Calculated properties

Within MACE-MPA-0 (machine-learned potential), Ag6AsPO6 (space group R3) is found to have a polycrystalline shear wave velocity of 1.536 km/s and a Debye temperature derived from elastic moduli of 212.5 K.
the TiNb3CN3(11-20) surface (space group R3m) (t_film = 6.2 Å) was studied in PBEsol, where its E_vac − E_F equals 3.66 eV.